r²SCAN + SOC gives electrons in ZnS [P3m1] a S at carrier concentration 1e+19 cm⁻³ and T = 900 K of -240 μV K⁻¹ and a S at carrier concentration 1e+20 cm⁻³ and T = 900 K of -85 μV K⁻¹. r²SCAN+rVV10 predicts that MgCdTeSe [R3m] has a computed smallest direct band-gap energy Eg,dir of 1.50 eV and a computed band gap with SOC of 1.24 eV. r²SCAN predicts that orthorhombic Ca₂TaWN₅ [Cmc2₁, orthorhombic] (at 300 kelvin) has a phononic part of the thermal conductivity for heat flow along the crystallographic a axis of 8.1 W/m-K, a phonon thermal conductivity along b of 1.6 W/m-K and a c-axis lattice thermal conductivity of 2.6 W/m-K. r²SCAN predicts that tetragonal Y₅As₄P [I4/m, tetragonal] has a Tc assuming an effective Coulomb repulsion μ* of 0.10 of 0.00 K and a Tc assuming an effective Coulomb repulsion μ* of 0.16 of 0.00 K.